Simulation summary

hexagonal lanthanum oxysulphide, gap: HSE06, wavelength: 532, thickness: 500 by r2SCAN+rVV10 with independent particles and HSE06's gap, at 532 nm => n at 532 nm (for ħω < direct E$_{g}$) 2.24, birefringence at 532 nm (if below the direct band gap) 0.015